DFT results

A neutral zinc-on-lanthanum antisite defect (Zn_La) (site 1 of 2) in La3Ag3Zn8 (C2/m) (simulation box of 28 atoms) was studied in r2SCAN, where its avg. 1NN radial relaxation around the defect (+ outward, − inward) equals -0.072 Å and its largest displacement of a host atom equals 0.417 Å. Within PBEsol, a neutral missing ruthenium atom (Va_Ru) (site 1 of 2) in VWRu6 (P-6m2) (simulation box of 24 atoms) is found to have an electronic DOS in a window of about ±0.4 eV centered on the Fermi energy of 1.078 states/eV per atom. RbLiCuAs (P21/m) was studied in PBEsol, where its average distance from Li to its 8 nearest neighbors equals 2.853 Å. Ca5ZnIn4 (P4/mmm) was studied in r2SCAN+SOC, where its calculated band gap equals 0.00 eV. Within N12, aluminum substituting for zinc (Al_Zn) in Nb2CuZn3 (P63/mmc) (on 1 of 18 sublattice sites) is found to have an electronic DOS in a window of about ±0.4 eV centered on the Fermi energy of 0.865 states/eV per atom. Within r2SCAN+D3(BJ)-ATM, SrPO3F (P21/c) is found to have an E_f of -3.14 eV per atom. A (1 1 0) slab of MnRhPtAl (F-43m) (thickness t = 8.6 Å) was studied in PBEsol+DMFT, where its maximum long-time d-shell magnetic moment in the paramagnetic phase equals 4.079 μB and its largest instantaneous d-shell magnetic moment equals 4.161 μB. A (11-20) slab of CsYCdBr6 (P312) (thickness t = 10.7 Å) was studied in HSE06, where its calculated band gap equals 4.41 eV.